Relaxed structures from a DFT study of these cases:
- an S vacancy with added F near the interface of h-BN on monolayer MoS2
- an S vacancy near the interface of h-BN on monolayer MoS2

They can include metastable forms and reference structures, such as a clean host or a free molecule. Learned potentials proposed many of the starting structures, and made any amorphous part.

A periodic cell (B126Mo26N126S51, charge -2), relaxed in r2SCAN+rVV10:
329
Lattice="11.4384 0 0 0 19.8119 0 0 0 16.3476" pbc="T T T"
S 10.266 1.302 1.406
S 7.17 2.08 1.433
S 8.041 18.794 1.446
S 1.924 0.54 1.466
S 4.14 2.845 1.476
S 1.054 3.608 1.468
S 9.434 4.322 1.503
S 6.328 5.128 1.507
S 3.237 5.887 1.53
S 0.16 6.632 1.549
S 8.942 15.773 1.528
S 5.853 16.533 1.531
S 2.776 17.313 1.537
S 11.15 18.116 1.511
S 4.98 19.588 1.497
S 8.527 7.386 1.551
S 5.432 8.163 1.556
S 2.347 8.924 1.565
S 10.709 9.679 1.571
S 7.629 10.434 1.571
S 4.54 11.204 1.571
S 1.458 11.975 1.574
S 9.821 12.726 1.567
S 6.74 13.482 1.561
S 3.655 14.258 1.565
S 0.577 15.038 1.554
Mo 8.501 0.785 2.898
Mo 0.169 0.19 3.009
Mo 5.448 1.563 3.026
Mo 2.381 2.328 3.022
Mo 10.817 2.966 3.004
Mo 7.641 3.809 3.031
Mo 9.363 17.59 3.044
Mo 6.31 18.331 3.05
Mo 4.572 4.605 3.06
Mo 1.483 5.346 3.082
Mo 9.849 6.089 3.086
Mo 6.76 6.878 3.095
Mo 3.674 7.645 3.107
Mo 0.593 8.4 3.118
Mo 8.951 9.157 3.12
Mo 5.865 9.931 3.121
Mo 2.782 10.7 3.125
Mo 11.14 11.46 3.125
Mo 8.062 12.219 3.12
Mo 4.979 12.987 3.121
Mo 1.892 13.766 3.12
Mo 10.255 14.523 3.105
Mo 7.184 15.279 3.094
Mo 4.1 16.051 3.101
Mo 1.013 16.841 3.084
Mo 3.22 19.106 3.062
S 1.875 0.615 4.617
S 7.279 2.016 4.557
S 4.139 2.819 4.595
S 1.043 3.497 4.623
S 9.45 4.201 4.573
S 6.34 5.071 4.614
S 3.244 5.841 4.639
S 8.946 15.831 4.632
S 5.878 16.578 4.64
S 2.771 17.35 4.638
S 11.113 18.224 4.577
S 8.113 18.922 4.572
S 4.996 19.618 4.6
S 0.158 6.593 4.652
S 8.522 7.349 4.657
S 5.436 8.136 4.662
S 2.352 8.906 4.671
S 10.708 9.67 4.675
S 7.629 10.432 4.674
S 4.544 11.205 4.677
S 1.458 11.981 4.677
S 9.819 12.745 4.67
S 6.746 13.508 4.665
S 3.659 14.28 4.667
S 0.566 15.071 4.657
B 4.853 0.143 7.912
N 8.667 0.144 7.905
B 2.402 0.616 7.908
N 6.215 0.615 7.913
N 3.764 1.087 7.91
B 11.39 1.088 7.909
N 1.313 1.56 7.928
B 8.939 1.559 7.921
B 6.489 2.03 7.926
N 10.3 2.031 7.925
B 4.037 2.502 7.915
B 1.584 2.974 7.944
N 5.399 2.974 7.935
N 2.947 3.446 7.939
B 3.219 4.86 7.947
B 10.573 16.653 7.922
N 0.496 17.124 7.936
B 8.12 17.125 7.929
N 9.483 17.596 7.903
N 7.031 18.068 7.933
B 0.768 18.54 7.911
N 2.13 19.011 7.923
B 9.756 19.013 7.892
B 7.305 19.484 7.906
N 11.117 19.484 7.9
N 7.85 2.502 7.96
B 10.572 3.446 7.979
N 0.495 3.918 7.994
B 8.122 3.916 7.995
B 5.672 4.388 7.955
N 9.483 4.388 8.031
N 7.033 4.86 8.003
B 0.767 5.331 8.002
N 4.581 5.332 7.951
N 2.128 5.804 7.977
B 9.755 5.802 8.04
B 7.305 6.274 8.007
N 11.116 6.275 8.04
B 4.853 6.746 7.955
N 8.666 6.746 8.043
B 2.401 7.218 7.966
N 6.215 7.218 7.982
N 3.763 7.691 7.953
B 11.388 7.689 8.01
N 1.311 8.162 7.988
B 8.938 8.16 8.013
B 6.487 8.633 7.981
N 10.299 8.633 8.012
B 4.036 9.106 7.971
N 7.849 9.105 7.997
B 1.585 9.577 7.986
N 5.398 9.578 7.984
B 10.572 10.048 7.987
N 2.947 10.05 7.996
N 0.495 10.521 7.994
B 8.12 10.521 7.989
B 5.669 10.994 8.015
N 9.482 10.992 7.983
B 3.219 11.465 8.034
N 7.031 11.465 8.013
B 0.769 11.936 8.007
B 9.755 12.408 7.98
B 7.303 12.881 8.017
N 11.117 12.879 7.995
N 8.665 13.351 7.991
B 11.39 14.295 7.986
N 1.313 14.766 8.028
B 8.937 14.767 7.967
B 6.486 15.239 8.023
N 10.3 15.237 7.954
N 7.847 15.71 7.976
B 1.585 16.181 7.992
N 5.397 16.182 8.036
N 2.946 16.652 8.019
B 5.669 17.596 7.968
B 3.219 18.068 7.957
N 4.58 18.539 7.951
N 4.581 11.937 8.059
N 2.13 12.408 8.051
B 4.853 13.353 8.074
B 2.402 13.824 8.059
N 6.214 13.824 8.06
N 3.764 14.295 8.093
B 4.035 15.71 8.052
N 4.853 0.139 11.211
B 8.666 0.139 11.202
N 2.402 0.61 11.207
B 6.215 0.611 11.207
B 3.764 1.082 11.21
N 11.39 1.082 11.197
B 1.313 1.554 11.204
N 8.938 1.554 11.197
N 6.487 2.026 11.206
B 10.3 2.025 11.2
N 4.036 2.497 11.214
B 7.849 2.497 11.205
N 1.585 2.969 11.212
B 5.398 2.969 11.216
B 2.947 3.44 11.22
N 10.573 3.441 11.209
B 0.496 3.912 11.218
N 8.121 3.912 11.217
N 5.67 4.384 11.229
B 9.483 4.384 11.222
N 3.219 4.856 11.236
B 7.032 4.855 11.232
N 0.768 5.328 11.237
B 4.581 5.327 11.242
B 2.13 5.799 11.246
N 9.756 5.8 11.241
B 11.117 6.271 11.248
B 7.849 15.706 11.249
N 1.585 16.177 11.246
B 5.398 16.178 11.247
B 2.947 16.649 11.242
N 10.573 16.649 11.236
B 0.496 17.121 11.232
N 8.122 17.12 11.231
N 5.671 17.592 11.23
B 9.483 17.593 11.224
N 3.219 18.064 11.226
B 7.032 18.064 11.222
N 0.768 18.535 11.215
B 4.581 18.536 11.222
B 2.13 19.007 11.215
N 9.756 19.007 11.207
N 7.305 19.479 11.207
B 11.117 19.479 11.205
N 7.304 6.271 11.251
N 4.853 6.743 11.259
B 8.666 6.742 11.255
N 2.402 7.215 11.264
B 6.215 7.214 11.264
B 3.764 7.686 11.269
N 11.39 7.686 11.267
B 1.313 8.158 11.272
N 8.939 8.158 11.272
N 6.488 8.63 11.278
B 10.3 8.629 11.275
N 4.037 9.101 11.281
B 7.85 9.101 11.28
N 1.586 9.573 11.283
B 5.399 9.573 11.283
B 2.947 10.045 11.285
N 10.573 10.045 11.285
B 0.496 10.517 11.285
N 8.122 10.516 11.286
N 5.671 10.988 11.287
B 9.484 10.988 11.285
N 3.22 11.46 11.286
B 7.032 11.46 11.285
N 0.768 11.932 11.284
B 4.581 11.932 11.284
B 2.13 12.404 11.282
N 9.756 12.403 11.281
N 7.305 12.875 11.279
B 11.117 12.875 11.278
N 4.854 13.347 11.277
B 8.666 13.347 11.274
N 2.402 13.819 11.273
B 6.215 13.819 11.272
B 3.764 14.291 11.268
N 11.39 14.29 11.266
B 1.313 14.762 11.262
N 8.939 14.762 11.26
N 6.488 15.234 11.257
B 10.3 15.234 11.254
N 4.037 15.706 11.254
B 8.938 1.548 14.443
N 10.299 2.02 14.409
N 7.849 2.491 14.428
B 10.57 3.434 14.409
N 0.493 3.907 14.428
B 8.121 3.905 14.429
N 9.481 4.378 14.396
B 4.852 0.132 14.51
N 8.665 0.134 14.483
B 2.4 0.605 14.506
N 6.214 0.604 14.495
N 3.762 1.076 14.511
B 11.387 1.077 14.466
N 1.31 1.548 14.473
B 6.487 2.019 14.48
B 4.035 2.491 14.512
B 1.582 2.963 14.472
N 5.397 2.962 14.492
N 2.944 3.434 14.499
B 5.67 4.376 14.505
B 3.217 4.848 14.528
N 7.031 4.848 14.464
B 0.765 5.32 14.476
N 4.58 5.32 14.54
N 2.127 5.792 14.523
B 9.753 5.791 14.45
B 7.303 6.262 14.505
N 11.114 6.264 14.471
N 8.664 6.735 14.484
B 11.387 7.677 14.537
B 8.936 8.149 14.544
B 3.218 11.454 14.544
N 4.58 11.926 14.519
N 2.129 12.397 14.524
B 7.302 12.87 14.546
B 4.851 13.341 14.488
B 2.401 13.812 14.494
N 6.213 13.812 14.492
N 3.762 14.283 14.456
B 11.389 14.284 14.55
N 1.312 14.755 14.502
B 6.485 15.228 14.493
B 4.034 15.699 14.46
N 7.846 15.699 14.523
B 1.584 16.171 14.5
N 5.395 16.17 14.459
N 2.945 16.641 14.466
B 10.571 16.643 14.547
N 0.495 17.113 14.521
B 8.119 17.115 14.527
B 5.668 17.586 14.486
N 9.481 17.586 14.538
B 3.217 18.057 14.491
N 7.029 18.057 14.499
B 0.766 18.53 14.515
N 4.579 18.528 14.488
N 2.128 19 14.502
B 9.754 19.002 14.514
B 7.303 19.473 14.501
N 11.116 19.474 14.497
B 4.852 6.734 14.571
B 2.399 7.206 14.569
N 6.214 7.206 14.557
N 3.762 7.679 14.593
N 1.31 8.15 14.568
B 6.486 8.621 14.58
N 10.298 8.621 14.554
B 4.035 9.094 14.593
N 7.847 9.094 14.573
B 1.583 9.565 14.585
N 5.396 9.567 14.586
N 2.946 10.039 14.579
B 10.57 10.037 14.589
N 0.494 10.51 14.585
B 8.119 10.509 14.587
B 5.668 10.982 14.561
N 9.481 10.981 14.595
N 7.03 11.454 14.564
B 0.767 11.925 14.567
B 9.754 12.398 14.588
N 11.116 12.868 14.57
N 8.664 13.341 14.565
B 8.936 14.757 14.556
N 10.299 15.227 14.556

A periodic cell (B126Mo26N126S51, charge -2), relaxed in r2SCAN+rVV10:
329
Lattice="11.4384 0 0 0 19.8119 0 0 0 16.3476" pbc="T T T"
S 10.242 1.345 1.411
S 7.146 2.123 1.437
S 8.017 18.838 1.45
S 1.9 0.583 1.47
S 4.116 2.889 1.48
S 1.03 3.651 1.473
S 9.41 4.365 1.507
S 6.304 5.17 1.51
S 3.214 5.93 1.534
S 8.918 15.818 1.531
S 5.829 16.577 1.533
S 2.752 17.357 1.541
S 11.126 18.16 1.515
S 4.955 19.631 1.501
S 0.136 6.675 1.552
S 8.503 7.428 1.553
S 5.408 8.205 1.558
S 2.323 8.967 1.567
S 10.684 9.722 1.573
S 7.605 10.476 1.572
S 4.516 11.247 1.572
S 1.433 12.019 1.575
S 9.797 12.77 1.568
S 6.716 13.526 1.562
S 3.63 14.302 1.566
S 0.552 15.082 1.556
Mo 8.477 0.828 2.903
Mo 0.144 0.233 3.014
Mo 5.424 1.606 3.031
Mo 2.357 2.372 3.027
Mo 10.794 3.01 3.008
Mo 7.617 3.852 3.035
Mo 9.338 17.634 3.047
Mo 4.548 4.648 3.064
Mo 1.46 5.39 3.085
Mo 9.825 6.133 3.089
Mo 6.736 6.921 3.097
Mo 3.65 7.688 3.11
Mo 0.568 8.443 3.12
Mo 8.927 9.2 3.122
Mo 5.841 9.974 3.123
Mo 2.758 10.743 3.127
Mo 11.116 11.504 3.127
Mo 8.038 12.262 3.122
Mo 4.955 13.031 3.122
Mo 1.868 13.81 3.122
Mo 10.231 14.567 3.107
Mo 7.16 15.322 3.096
Mo 4.075 16.094 3.103
Mo 0.989 16.884 3.087
Mo 6.286 18.375 3.053
Mo 3.196 19.149 3.066
S 1.851 0.658 4.621
S 7.255 2.059 4.561
S 4.115 2.863 4.599
S 1.019 3.541 4.628
S 9.426 4.245 4.577
S 6.317 5.115 4.618
S 3.22 5.885 4.642
S 8.922 15.873 4.634
S 5.853 16.62 4.643
S 2.747 17.393 4.641
S 11.089 18.267 4.581
S 8.088 18.965 4.576
S 4.972 19.661 4.604
S 0.134 6.637 4.655
S 8.498 7.393 4.659
S 5.412 8.18 4.664
S 2.328 8.95 4.673
S 10.684 9.713 4.676
S 7.605 10.475 4.675
S 4.52 11.248 4.678
S 1.434 12.025 4.678
S 9.795 12.789 4.671
S 6.722 13.552 4.666
S 3.634 14.323 4.669
S 0.541 15.113 4.66
B 4.861 0.131 7.915
N 8.674 0.132 7.914
B 2.409 0.604 7.915
N 6.223 0.603 7.917
N 3.772 1.075 7.915
B 11.398 1.076 7.92
N 1.32 1.548 7.94
B 8.946 1.547 7.93
B 6.497 2.018 7.93
N 10.308 2.019 7.936
B 4.044 2.49 7.921
N 5.407 2.962 7.937
N 2.954 3.434 7.947
B 10.58 16.641 7.924
N 0.504 17.111 7.937
B 8.128 17.113 7.934
N 9.49 17.584 7.908
N 7.039 18.055 7.937
B 0.776 18.528 7.915
N 2.138 18.999 7.927
B 9.763 19 7.9
B 7.312 19.471 7.912
N 11.125 19.472 7.91
N 7.858 2.49 7.966
B 1.592 2.962 7.955
B 10.58 3.433 7.988
N 0.502 3.905 8.004
B 8.13 3.904 7.997
B 5.679 4.376 7.955
N 9.491 4.376 8.036
B 3.226 4.848 7.951
N 7.041 4.847 8.001
B 0.774 5.319 8.008
N 4.589 5.32 7.95
N 2.136 5.792 7.982
B 9.762 5.79 8.04
B 7.312 6.261 8.003
N 11.123 6.263 8.042
B 4.861 6.734 7.953
N 8.673 6.734 8.039
B 2.409 7.206 7.969
N 6.223 7.206 7.977
N 3.771 7.679 7.954
B 11.396 7.676 8.01
N 1.319 8.15 7.989
B 8.945 8.148 8.009
B 6.495 8.621 7.98
N 10.307 8.621 8.009
B 4.043 9.094 7.975
N 7.856 9.093 7.995
B 1.592 9.565 7.988
N 5.405 9.566 7.988
N 2.954 10.038 8
B 10.579 10.036 7.986
N 0.503 10.509 7.995
B 8.128 10.509 7.991
B 5.677 10.982 8.021
N 9.49 10.98 7.984
B 3.227 11.453 8.038
N 7.039 11.453 8.019
B 0.776 11.924 8.008
B 9.762 12.396 7.982
B 7.31 12.869 8.024
N 11.125 12.867 7.994
N 8.672 13.339 7.996
B 11.398 14.283 7.985
N 1.321 14.753 8.025
B 8.945 14.755 7.971
B 6.493 15.227 8.028
N 10.307 15.225 7.955
N 7.855 15.697 7.981
B 1.593 16.169 7.989
N 5.404 16.169 8.037
N 2.954 16.64 8.016
B 5.677 17.584 7.97
B 3.226 18.055 7.957
N 4.588 18.527 7.951
N 4.588 11.925 8.065
N 2.138 12.396 8.053
B 4.86 13.34 8.079
B 2.41 13.811 8.059
N 6.221 13.812 8.067
N 3.771 14.283 8.094
B 4.043 15.698 8.051
N 4.86 0.126 11.216
B 8.673 0.126 11.207
N 2.409 0.597 11.213
B 6.222 0.597 11.212
B 3.771 1.069 11.215
N 11.396 1.069 11.203
B 1.319 1.54 11.209
N 8.945 1.54 11.201
N 6.494 2.012 11.211
B 10.307 2.012 11.205
N 4.043 2.484 11.218
B 7.856 2.484 11.21
N 1.592 2.956 11.216
B 5.404 2.955 11.22
B 2.953 3.427 11.224
N 10.579 3.427 11.213
B 0.502 3.899 11.223
N 8.128 3.899 11.221
N 5.677 4.371 11.233
B 9.49 4.37 11.225
N 3.226 4.843 11.239
B 7.039 4.842 11.235
N 0.775 5.314 11.24
B 4.588 5.314 11.245
B 2.136 5.785 11.249
N 9.762 5.786 11.244
N 1.592 16.164 11.25
B 2.954 16.636 11.246
N 10.579 16.635 11.24
B 0.503 17.108 11.236
N 8.128 17.107 11.235
N 5.677 17.579 11.235
B 9.49 17.579 11.228
N 3.226 18.051 11.231
B 7.039 18.051 11.227
N 0.775 18.522 11.22
B 4.588 18.523 11.227
B 2.137 18.994 11.22
N 9.762 18.994 11.212
N 7.311 19.466 11.212
B 11.124 19.466 11.21
N 7.311 6.258 11.253
B 11.124 6.257 11.251
N 4.86 6.729 11.261
B 8.673 6.729 11.257
N 2.409 7.201 11.266
B 6.222 7.201 11.265
B 3.771 7.673 11.271
N 11.397 7.673 11.269
B 1.32 8.144 11.274
N 8.945 8.145 11.274
N 6.494 8.616 11.278
B 10.307 8.616 11.277
N 4.043 9.088 11.282
B 7.856 9.088 11.28
N 1.592 9.56 11.284
B 5.405 9.56 11.283
B 2.954 10.032 11.285
N 10.579 10.032 11.285
B 0.503 10.503 11.286
N 8.129 10.503 11.286
N 5.678 10.975 11.287
B 9.49 10.975 11.286
N 3.226 11.447 11.287
B 7.039 11.447 11.285
N 0.775 11.918 11.285
B 4.588 11.919 11.285
B 2.137 12.39 11.283
N 9.762 12.39 11.283
N 7.311 12.862 11.28
B 11.124 12.862 11.279
N 4.86 13.333 11.278
B 8.673 13.334 11.276
N 2.409 13.805 11.275
B 6.222 13.806 11.273
B 3.771 14.277 11.27
N 11.396 14.277 11.269
B 1.32 14.749 11.265
N 8.945 14.749 11.263
N 6.494 15.22 11.26
B 10.307 15.221 11.257
N 4.043 15.692 11.257
B 7.856 15.693 11.253
B 5.405 16.164 11.251
B 8.944 1.534 14.445
N 10.305 2.006 14.408
N 7.854 2.477 14.432
B 10.576 3.42 14.41
N 0.499 3.893 14.427
B 8.127 3.891 14.436
N 9.487 4.364 14.401
B 4.857 0.118 14.517
N 8.671 0.119 14.485
B 2.405 0.591 14.511
N 6.22 0.59 14.501
N 3.768 1.062 14.516
B 11.393 1.063 14.466
N 1.316 1.535 14.472
B 6.493 2.005 14.486
B 4.041 2.477 14.516
B 1.588 2.949 14.472
N 5.403 2.948 14.498
N 2.95 3.421 14.501
B 5.676 4.362 14.512
B 3.223 4.834 14.53
N 7.037 4.834 14.473
B 0.771 5.306 14.477
N 4.585 5.306 14.545
N 2.132 5.778 14.524
B 9.759 5.777 14.457
B 7.309 6.248 14.514
N 11.12 6.25 14.475
N 8.67 6.721 14.493
B 11.392 7.663 14.541
B 3.224 11.44 14.54
N 4.585 11.912 14.513
N 2.135 12.383 14.524
B 7.307 12.856 14.542
B 4.857 13.327 14.485
B 2.407 13.798 14.498
N 6.219 13.798 14.489
N 3.768 14.269 14.458
N 1.318 14.74 14.511
B 6.49 15.214 14.494
B 4.04 15.685 14.466
N 7.852 15.685 14.524
B 1.59 16.157 14.511
N 5.401 16.156 14.464
N 2.951 16.627 14.477
N 0.501 17.099 14.531
B 8.125 17.101 14.531
B 5.674 17.572 14.493
N 9.487 17.572 14.543
B 3.223 18.043 14.502
N 7.035 18.043 14.504
B 0.772 18.516 14.523
N 4.584 18.514 14.497
N 2.134 18.986 14.511
B 9.76 18.988 14.518
B 7.309 19.459 14.505
N 11.121 19.46 14.501
B 4.858 6.72 14.576
B 2.405 7.192 14.57
N 6.22 7.192 14.564
N 3.768 7.665 14.594
N 1.316 8.136 14.569
B 8.942 8.134 14.55
B 6.492 8.607 14.582
N 10.303 8.607 14.56
B 4.04 9.08 14.591
N 7.853 9.08 14.576
B 1.589 9.551 14.585
N 5.402 9.553 14.583
N 2.951 10.025 14.576
B 10.576 10.023 14.591
N 0.5 10.496 14.586
B 8.125 10.496 14.587
B 5.674 10.968 14.556
N 9.487 10.967 14.595
N 7.036 11.44 14.559
B 0.773 11.911 14.568
B 9.759 12.383 14.588
N 11.122 12.855 14.572
N 8.669 13.327 14.563
B 11.395 14.27 14.556
B 8.942 14.743 14.558
N 10.304 15.213 14.562
B 10.577 16.63 14.555

A periodic cell (B126Mo26N126S51, charge -1, net moment 1 μB), relaxed in r2SCAN+rVV10:
329
Lattice="11.4384 0 0 0 19.8119 0 0 0 16.3476" pbc="T T T"
S 10.067 1.315 1.427
S 1.734 0.56 1.455
S 6.969 2.1 1.45
S 3.911 2.862 1.496
S 0.805 3.615 1.49
S 9.207 4.368 1.493
S 6.101 5.154 1.513
S 3.013 5.904 1.533
S 11.382 6.661 1.547
S 8.309 7.42 1.547
S 0.387 15.047 1.543
S 8.75 15.807 1.534
S 5.672 16.572 1.532
S 2.592 17.331 1.526
S 10.954 18.091 1.482
S 7.869 18.855 1.476
S 4.795 19.618 1.506
S 5.217 8.188 1.551
S 2.139 8.95 1.56
S 10.502 9.708 1.563
S 7.423 10.464 1.563
S 4.34 11.232 1.563
S 1.261 11.998 1.564
S 9.624 12.754 1.559
S 6.546 13.516 1.556
S 3.464 14.284 1.555
Mo 11.41 0.111 2.968
Mo 8.314 0.874 2.963
Mo 5.237 1.59 3.046
Mo 2.138 2.336 3.034
Mo 10.49 3.023 3.012
Mo 7.434 3.853 3.037
Mo 4.344 4.626 3.068
Mo 1.252 5.37 3.084
Mo 9.627 6.126 3.09
Mo 6.543 6.909 3.093
Mo 3.458 7.668 3.104
Mo 0.382 8.43 3.113
Mo 8.742 9.189 3.114
Mo 5.66 9.958 3.115
Mo 2.581 10.725 3.118
Mo 10.941 11.488 3.118
Mo 7.864 12.248 3.115
Mo 4.784 13.016 3.114
Mo 1.702 13.787 3.111
Mo 10.066 14.548 3.1
Mo 6.992 15.31 3.095
Mo 3.912 16.076 3.094
Mo 0.826 16.847 3.074
Mo 9.197 17.618 3.055
Mo 6.121 18.368 3.062
Mo 3.028 19.125 3.058
S 1.654 0.598 4.595
S 7.047 2.084 4.59
S 3.902 2.839 4.602
S 0.774 3.523 4.601
S 9.197 4.265 4.603
S 6.115 5.108 4.617
S 3.018 5.867 4.641
S 8.757 15.853 4.634
S 5.684 16.606 4.64
S 2.583 17.364 4.63
S 10.939 18.206 4.585
S 7.924 18.951 4.579
S 4.793 19.639 4.612
S 11.38 6.63 4.653
S 8.304 7.389 4.655
S 5.222 8.167 4.659
S 2.144 8.936 4.667
S 10.502 9.701 4.67
S 7.423 10.463 4.668
S 4.343 11.233 4.67
S 1.261 12.006 4.67
S 9.624 12.771 4.665
S 6.55 13.535 4.662
S 3.465 14.305 4.66
S 0.38 15.084 4.651
B 4.918 0.133 7.918
N 8.731 0.134 7.904
B 2.466 0.606 7.919
N 6.28 0.605 7.91
B 0.016 1.078 7.916
N 3.828 1.078 7.917
B 9.003 1.55 7.919
N 1.377 1.55 7.939
B 6.553 2.021 7.918
N 10.365 2.022 7.927
B 4.1 2.493 7.924
N 7.914 2.493 7.945
N 5.463 2.965 7.924
B 5.735 4.379 7.941
N 4.645 5.323 7.947
B 4.917 6.737 7.948
B 10.637 16.643 7.922
N 0.561 17.114 7.921
B 8.185 17.115 7.949
N 9.547 17.587 7.91
N 7.095 18.058 7.947
B 0.833 18.53 7.908
N 2.195 19.002 7.921
B 9.82 19.003 7.897
B 7.369 19.474 7.912
N 11.182 19.474 7.9
B 1.649 2.965 7.967
N 3.01 3.437 7.958
B 10.637 3.436 7.987
N 0.56 3.908 8.014
B 8.187 3.907 7.977
N 9.548 4.378 8.021
B 3.282 4.851 7.966
N 7.097 4.85 7.972
B 0.831 5.322 8.028
N 2.193 5.794 8.005
B 9.82 5.793 8.036
B 7.369 6.265 7.981
N 8.73 6.736 8.021
B 2.465 7.209 7.987
N 6.28 7.209 7.956
B 0.014 7.679 8.023
N 3.827 7.681 7.957
N 1.376 8.152 8.003
B 9.002 8.151 8.003
B 6.552 8.624 7.966
N 10.364 8.623 8.011
B 4.1 9.097 7.968
N 7.913 9.096 7.983
B 1.649 9.567 7.987
N 5.462 9.569 7.972
N 3.011 10.04 7.987
B 10.636 10.039 7.986
N 0.56 10.511 7.984
B 8.185 10.512 7.99
B 5.734 10.984 8.012
N 9.547 10.983 7.984
B 3.284 11.456 8.017
N 7.096 11.456 8.018
B 0.833 11.927 7.988
N 4.646 11.928 8.047
N 2.195 12.399 8.021
B 9.819 12.399 7.984
B 7.368 12.872 8.034
N 11.181 12.87 7.979
N 8.729 13.342 8.008
B 2.468 13.814 8.031
B 0.016 14.285 7.971
N 1.378 14.756 7.995
B 9.001 14.758 7.985
B 6.551 15.229 8.044
N 10.364 15.228 7.953
B 4.101 15.7 8.044
N 7.912 15.7 8.002
B 1.65 16.172 7.97
N 5.462 16.172 8.045
N 3.012 16.643 8
B 5.734 17.586 7.981
B 3.284 18.058 7.955
N 4.645 18.529 7.955
N 11.181 6.265 8.053
B 4.918 13.343 8.07
N 6.279 13.814 8.075
N 3.828 14.285 8.074
N 4.916 0.131 11.216
B 8.729 0.131 11.207
N 2.465 0.602 11.211
B 6.278 0.602 11.212
N 0.014 1.074 11.203
B 3.827 1.074 11.214
B 1.376 1.546 11.209
N 9.001 1.546 11.203
N 6.55 2.017 11.212
B 10.363 2.017 11.206
N 4.099 2.489 11.218
B 7.912 2.489 11.211
N 1.648 2.961 11.216
B 5.461 2.961 11.22
B 3.01 3.432 11.223
N 10.635 3.432 11.214
B 0.559 3.904 11.222
N 8.184 3.904 11.222
N 5.733 4.376 11.232
B 9.546 4.376 11.225
N 3.282 4.848 11.237
B 7.095 4.847 11.235
N 0.831 5.319 11.238
B 4.644 5.319 11.243
B 2.193 5.791 11.246
N 9.818 5.791 11.243
B 11.18 6.263 11.249
B 7.912 15.697 11.249
N 1.648 16.169 11.245
B 5.461 16.169 11.247
B 3.01 16.641 11.241
N 10.636 16.64 11.236
B 0.559 17.112 11.232
N 8.185 17.112 11.233
N 5.733 17.584 11.232
B 9.546 17.584 11.226
N 3.282 18.056 11.227
B 7.095 18.056 11.225
N 0.831 18.527 11.218
B 4.644 18.527 11.224
B 2.193 18.999 11.218
N 9.819 18.999 11.211
N 7.367 19.471 11.213
B 11.18 19.471 11.209
N 7.367 6.263 11.251
N 4.916 6.734 11.258
B 8.729 6.734 11.255
N 2.465 7.206 11.262
B 6.278 7.206 11.262
N 0.014 7.678 11.265
B 3.827 7.678 11.267
B 1.376 8.15 11.269
N 9.002 8.15 11.27
N 6.55 8.621 11.274
B 10.363 8.621 11.272
N 4.099 9.093 11.277
B 7.912 9.093 11.276
N 1.648 9.565 11.279
B 5.461 9.565 11.278
B 3.01 10.037 11.28
N 10.636 10.037 11.28
B 0.559 10.508 11.28
N 8.185 10.508 11.281
N 5.734 10.98 11.282
B 9.546 10.98 11.28
N 3.282 11.452 11.281
B 7.095 11.452 11.28
N 0.831 11.923 11.28
B 4.644 11.924 11.279
B 2.193 12.395 11.277
N 9.819 12.395 11.277
N 7.368 12.867 11.275
B 11.18 12.867 11.274
N 4.916 13.338 11.273
B 8.729 13.339 11.271
N 2.465 13.81 11.269
B 6.278 13.81 11.269
N 0.014 14.282 11.263
B 3.827 14.282 11.265
B 1.376 14.754 11.259
N 9.002 14.754 11.259
N 6.551 15.226 11.256
B 10.363 15.226 11.253
N 4.099 15.697 11.252
N 10.361 2.014 14.426
B 10.633 3.429 14.414
N 0.556 3.901 14.415
N 9.544 4.372 14.417
B 4.914 0.126 14.512
N 8.727 0.127 14.495
B 2.462 0.599 14.503
N 6.276 0.598 14.508
B 0.011 1.071 14.469
N 3.824 1.07 14.512
N 1.373 1.543 14.467
B 9 1.542 14.463
B 6.549 2.013 14.502
B 4.096 2.485 14.511
N 7.911 2.485 14.463
B 1.645 2.958 14.456
N 5.459 2.957 14.513
N 3.006 3.429 14.486
B 8.183 3.9 14.46
B 5.731 4.371 14.524
B 3.279 4.843 14.511
N 7.094 4.843 14.501
B 0.828 5.315 14.453
N 4.641 5.314 14.543
N 2.189 5.787 14.495
B 9.816 5.786 14.456
B 7.366 6.257 14.529
N 11.177 6.258 14.457
N 8.727 6.729 14.502
B 2.462 7.201 14.545
B 0.011 7.672 14.519
N 1.372 8.144 14.547
B 8.999 8.143 14.546
N 10.36 8.616 14.547
B 3.281 11.448 14.549
N 7.093 11.449 14.549
N 4.642 11.92 14.52
N 2.192 12.391 14.542
B 7.364 12.864 14.522
B 4.914 13.335 14.482
N 8.726 13.335 14.542
B 2.464 13.806 14.512
N 6.275 13.806 14.472
N 3.825 14.277 14.465
N 1.375 14.749 14.527
B 8.998 14.751 14.535
B 6.547 15.221 14.47
B 4.097 15.692 14.463
N 7.908 15.693 14.497
B 1.647 16.165 14.519
N 5.458 16.164 14.45
N 3.008 16.635 14.483
B 10.633 16.637 14.549
N 0.557 17.108 14.539
B 8.181 17.108 14.511
B 5.73 17.579 14.479
N 9.543 17.58 14.534
B 3.28 18.051 14.498
N 7.092 18.051 14.492
B 0.829 18.524 14.525
N 4.641 18.522 14.491
N 2.191 18.995 14.511
B 9.816 18.996 14.518
B 7.365 19.466 14.504
N 11.178 19.468 14.51
B 4.914 6.729 14.573
N 6.276 7.201 14.576
N 3.824 7.673 14.583
B 6.548 8.616 14.586
B 4.097 9.088 14.589
N 7.91 9.088 14.577
B 1.646 9.56 14.577
N 5.459 9.561 14.588
N 3.008 10.033 14.579
B 10.633 10.031 14.58
N 0.556 10.504 14.584
B 8.181 10.504 14.576
B 5.731 10.977 14.554
N 9.543 10.976 14.584
B 0.83 11.919 14.575
B 9.816 12.392 14.575
N 11.178 12.863 14.576
B 0.012 14.278 14.559
N 10.36 15.221 14.555
